DFT results

## InGaZnO4 (P2/m), interstitial Ga, Ga and Zn ordered in rows, charge +3, atom: O with 1 Zn at 1.91 Å, 1 Ga at 2.00 Å and 2 In at 2.20 to 2.26 Å, 1.9 Å from the defect
HSE06 ΔSCF on r²SCAN geometries results
remark: such values missed their lab check; metastable, as the same atoms form a lower defect
O 1s binding energy shift with respect to the corresponding site in the pristine bulk: 1.26 eV
O 1s core-level binding energy shift relative to the average over O sites in the perfect crystal: 1.02 eV